Calculated properties

[r2SCAN] ordered Hf0.5Zr0.5O2 [Cmmm], Cr interstitial: chromium Bader net charge at a total defect charge of +5 = 2.13 e, chromium Bader net charge at a total defect charge of +4 = 2.03 e, chromium Bader net charge at a total defect charge of +3 = 1.78 e, chromium Bader net charge at a total defect charge of +2 = 1.50 e, chromium Bader net charge at a total defect charge of 0 = 0.90 e
[r2SCAN] diamond-cubic Ge [Fd-3m], Cr at a substitutional site: chromium Bader net charge at a total defect charge of 0 = 0.76 e, chromium Bader net charge at a total defect charge of -1 = 0.73 e